Calculations on tetragonal PdNiGe [P4/nmm] with r2SCAN (remark: doubtful: it includes the strain energy of another functional's geometry) yield an energy of formation of -0.44 eV/atom. With PBE+D3(BJ), we obtain for the (0001) trigonal Te surface (9.9 Å film) (remark: doubtful: it includes the strain energy of another functional's geometry) a surface energy of 0.59 J/m2. With PBEsol, we obtain for P_C (4-fold site) in hexagonal InAl3C3 [P-6m2] (1 in 12) a density of states within about 0.4 eV of the Fermi level of 0.238 states/eV per atom. Calculations on orthorhombic FeNbO4 [Cmmm] with PBEsol (remark: not the ground state) yield a largest spin moment on one atom of 3.886 μB.